DFT results

According to r2SCAN+rVV10//rev-vdW-DF2, the dissociation of Co(CH2CHCH2)(CO)3* into Co(CH2CHCH2)(CO)2* and CO* on the Si-terminated CoSi2(111) slab precovered by N(CH3)2 at 2.7 per nm² (supercell area of 1.49 nm²) (remark: the same calculation in rev-vdW-DF2 missed its lab check on clean surfaces' barriers; the path may rise further; only an estimate, as no saddle converged) has a forward barrier Ea,fwd, referenced to the adsorbed reactant of 0.34 eV.
At the harmonic transition-state theory on r2SCAN+rVV10//rev-vdW-DF2 level, the Si3H8* → SiH3SiH2SiH2* + H* step on Si-terminated Mo3Si(110) at a PF3 precoverage of 3.7 nm⁻² (supercell area of 1.35 nm²) (remark: the same calculation in rev-vdW-DF2 missed its lab check on clean surfaces' barriers; the layer rearranges into a higher form than its reference, and a lower one may exist) shows a log10 of the forward rate coefficient in s⁻¹ at 200 °C of 12.1, a log10 of the forward rate coefficient in s⁻¹ at 300 °C of 12.3, a log10 of the forward rate coefficient in s⁻¹ at 400 °C of 12.5, a base-10 logarithm of the per-site reverse rate constant in s⁻¹ at 300 °C and unit coverages of 9.2 and a log10 of the probability of reaction per impinging gas molecule at 300 °C, provided the layer does not block it of 0.0.
According to r2SCAN meta-GGA, an α-In2Se3-type In2Te3 monolayer (uniform polarization switching, lattice not relaxed along the path) (remark: not checked against measurements) has a switching energy barrier of 83.26 meV per 5-atom cell.
At the HSE06 on r2SCAN geometries level, an H atom (neighbours Ga at 1.53 Å (which has 3 O), In at 2.42 Å (5 O); nearest O at 2.45 and 2.56 Å; H at 2.17 Å) at an O vacancy holding two H (charge 0; as two H on metals; the missing O was bonded to 2 In and 2 Ga; nearest metals In at 1.9 Å, Ga at 2.1 Å, In at 2.1 Å, Ga at 2.9 Å and Ga at 3.4 Å) in amorphous In-Ga oxide (In:Ga = 2:1) (remark: such values missed their lab check, which had only other elements; a learned potential made the glass; includes a lasting rearrangement of the glass) shows a ²H C_Q of 0.084 MHz and a ηQ of 0.09.